Crystal  Space group  Case  Functional  Remark  Result
Al3Ti  I4/mmm  free-standing 0.75 nm diameter [001] nanowire, D022 structure, 24 atoms per repeat, as Al18Ti6  r²SCAN  partly reconstructed from the ideal cut; magnetic here, unlike the bulk, perhaps spuriously  maximum atomic magnetic moment 1.59 μ_B; lowest signed atom-resolved magnetic moment (positive along the largest moment) -1.48 μ_B; sum of local magnetic moments per 24-atom cell 2.89 μ_B
MoP  P-6m2  free-standing 0.65 nm thick (11-20) film, 4 atomic layers, with 5.6 Cl atoms/nm² adsorbed in an ordered layer on the top face  RPBE on rescaled r²SCAN geometries  functionals differ widely on its moments  maximum atomic magnetic moment 0.07 μ_B; lowest signed atom-resolved magnetic moment (positive along the largest moment) 0.00 μ_B; sum of local magnetic moments per 9-atom cell 0.09 μ_B
Ti  P63/mmc  freestanding 1.39 nm (0001) film, number of atomic layers N = 6  RPBE on rescaled r²SCAN geometries  functionals differ widely on its moments  maximum atomic magnetic moment 0.70 μ_B; lowest signed atom-resolved magnetic moment (positive along the largest moment) -0.15 μ_B; sum of local magnetic moments per 6-atom cell 1.14 μ_B
PbTe  Fm-3m  (111) cleavage, split across an interplanar gap of 1.89 Å, exposing tellurium on one face and lead on the opposite face  r²SCAN  -  max. atomic magnetic moment (rigid opening displacement δ = 3.6 Å) 0.16 μ_B
Co  P63/mmc  cleavage fracture on a (0001) plane decorated with Au_Co substitutional defects, Γ_Au = 4.78 nm⁻² (1 per 4 primitive 2D cells), cell charge q = 0, cleaved between atomic planes spaced by 1.98 Å  GGA-PBEsol  -  max. atomic magnetic moment (rigid opening displacement δ = 0.25 Å) 1.71 μ_B; max. atomic magnetic moment (rigid opening displacement δ = 0.45 Å) 1.74 μ_B; max. atomic magnetic moment (rigid opening displacement δ = 0.51 Å) 1.74 μ_B; max. atomic magnetic moment (rigid opening displacement δ = 0.65 Å) 1.75 μ_B; max. atomic magnetic moment (rigid opening displacement δ = 0.9 Å) 1.76 μ_B; max. atomic magnetic moment (rigid opening displacement δ = 1.4 Å) 1.77 μ_B
VSi2  P6222  freestanding 1.07 nm (10-11) film, atomic layers: 23, termination: Si on both faces, as-cut spacing to next Si layer: 0.60 Å  r²SCAN  magnetic here, unlike the bulk, perhaps spuriously; functionals differ widely on its moments  maximum atomic magnetic moment 0.30 μ_B; lowest signed atom-resolved magnetic moment (positive along the largest moment) -0.01 μ_B; sum of local magnetic moments per 29-atom cell 1.08 μ_B
WC  P-6m2  freestanding [0001]-oriented nanowire, 0.43 nm in diameter,, 4 atoms per unit cell, composition W2C2  r²SCAN  partly reconstructed from the ideal cut; a lower magnetic state may have been missed; magnetic here, unlike the bulk, perhaps spuriously; another spin state competes  maximum atomic magnetic moment 1.61 μ_B; lowest signed atom-resolved magnetic moment (positive along the largest moment) -0.91 μ_B; sum of local magnetic moments per 4-atom cell 1.05 μ_B
V  Im-3m  (100) cleavage, cleaved between atomic layers spaced 1.49 Å apart  r²SCAN  r2SCAN probably overstates the clean faces' magnetism  max. atomic magnetic moment (rigid opening displacement δ = 0.45 Å) 0.66 μ_B; max. atomic magnetic moment (rigid opening displacement δ = 0.6 Å) 0.94 μ_B; max. atomic magnetic moment (rigid opening displacement δ = 0.8 Å) 1.05 μ_B; max. atomic magnetic moment (rigid opening displacement δ = 0.84 Å) 1.07 μ_B; max. atomic magnetic moment (rigid opening displacement δ = 1.05 Å) 1.14 μ_B; max. atomic magnetic moment (rigid opening displacement δ = 1.4 Å) 1.20 μ_B
InAs  F-43m  (100) cleavage, split across an interplanar gap of 1.53 Å, exposing indium on one face and arsenic on the opposite face  r²SCAN  may depend on the slab's thickness  largest site magnetic moment with the two halves moved rigidly far apart 0.52 μ_B